Computed values

Zr substituting for Al at the Σ5 (310)[001] symmetric tilt grain boundary in CsCl-type NiAl, substituting on the most compressed Al site, one solute atom per 0.78 nm²
functional: r²SCAN
remark: not checked against measurements
segregation energy from a substitutional site in bulk NiAl (negative if bound): -0.22 eV